Simulation summary

V3W2Mo3 intermetallic (Immm), (010) slab, 8.7 Å thick film by HSE06 (remark: doubtful: it includes the strain energy of another functional's geometry) -> surface energy 3.23 J/m^2